DFT results

Task: estimate the r2SCAN+rVV10 result for a zirconium-on-scandium substitution (ZrSc) (next to 2 As and 3 S) in Sc₈As₄S₃ (C2/m, no. 12) (on 1 of 16 sublattice sites).
Answer: ΔE_sub 0.8 eV

Task: estimate the DFT-LDA result for a tin-on-antimony substitution (SnSb) (site 2 of 3) in BiSb₃Se₄Te₂ (P1, no. 1) (on 1 of 9 sublattice sites) (remark: doubtful: it includes the strain energy of another functional's geometry).
Answer: ΔE_sub -0.2 eV

Q: What does HSE give for S substituting for C in Ti2RhC (R-3m) (1 in 7)?
A: The ΔE_sub is -0.1 eV.

Task: estimate the rev-vdW-DF2 result for an arsenic-on-silver substitution (AsAg) in chalcopyrite silver aluminum ditelluride (on 1 of 8 sublattice sites) (remark: doubtful: it includes the strain energy of another functional's geometry).
Answer: ΔE_sub 1.7 eV

Q: What does GGA-PBEsol give for a silicon-on-arsenic substitution (SiAs) (site 2 of 5) in In₄Al₃P₂As₅ (P1, no. 1) (on 1 of 10 sublattice sites) (remark: doubtful)?
A: The ΔE_sub is 1.5 eV.

Task: estimate the GGA-PBEsol result for a silver-on-hafnium substitution (AgHf) in cubic trihafnium tetranitride (on 1 of 24 sublattice sites).
Answer: ΔE_sub 8.9 eV

Task: estimate the MACE-MPA-0 (machine-learned potential) result for Zn substituting for Sn (4-fold site) in La2Cu4AlSn3 (C222) (1 in 9).
Answer: ΔE_sub 0.6 eV

Q: What does r²SCAN give for a zinc-on-silicon substitution (ZnSi) in iron aluminum silicide Fe₃Al₂Si (P3̄m1, no. 164) (on 1 of 9 sublattice sites) (remark: doubtful)?
A: The ΔE_sub is 0.9 eV.

Task: estimate the vdW-DF3-opt2 result for a boron-on-aluminum substitution (BAl) (site 3 of 3) in indium gallium aluminum nitride InGa₄Al₃N₈ (Cm, no. 8) (on 1 of 9 sublattice sites) (remark: doubtful: it includes the strain energy of another functional's geometry).
Answer: ΔE_sub 2.3 eV

Q: What does HSE give for As substituting for Se (site 3 of 4) in Cd5ZnS2Se4 (Cm) (1 in 12)?
A: The ΔE_sub is 2.6 eV.

Task: estimate the SCAN result for a tantalum-on-copper substitution (TaCu) in chalcopyrite CuBSe₂ (I4̄2d, no. 122) (on 1 of 8 sublattice sites) (remark: doubtful: it includes the strain energy of another functional's geometry).
Answer: ΔE_sub 3.9 eV

Q: What does PET-OMat-S (machine-learned potential) give for a gold-on-rhodium substitution (AuRh) in intermetallic Hf₂RhAl₃ (R3̄m, no. 166) (on 1 of 4 sublattice sites)?
A: The ΔE_sub is 0.8 eV.

Q: What does DFT-LDA give for a nickel-on-copper substitution (NiCu) in YCuOSe (P4/nmm, no. 129) (on 1 of 8 sublattice sites) (remark: doubtful: it includes the strain energy of another functional's geometry)?
A: The ΔE_sub is 0.7 eV.

Q: What does HSE give for a bromine-on-tellurium substitution (BrTe) in ordered Mg₀.₇₅Hg₀.₂₅Te (P4̄3m, no. 215) (on 1 of 16 sublattice sites)?
A: The ΔE_sub is 0.3 eV.

Task: estimate the HSE result for a phosphorus-on-nitrogen substitution (PN) in Sr₂N₂I (C2/c, no. 15) (on 1 of 12 sublattice sites) (remark: doubtful: the cells may differ in a second way, such as a distortion that only some of them made, so their differences needn't come from the stated change).
Answer: ΔE_sub -0.3 eV

Q: What does r²SCAN give for a germanium-on-arsenic substitution (GeAs) in Cu₃AsTe₄ (I4̄2m, no. 121) (on 1 of 4 sublattice sites)?
A: The ΔE_sub is -0.7 eV.